Calculated properties

* TS3 (aq.) of Si-O bond hydrolysis in cluster Si(OSiH3)F2-OSiH3 modelling SiO2 by neutral water, 4 further explicit waters, in pure water, associative path; at this point: 2 H transfers: ωB97M-V/SMD//B3LYP-D4 Wiberg bond order (WBO) of the silicon–oxygen bond to the leaving group 0.44, intrinsic atomic orbital partial charge on the central silicon atom 1.96 e, charge of the departing O atom in the intrinsic atomic orbital basis -0.92 e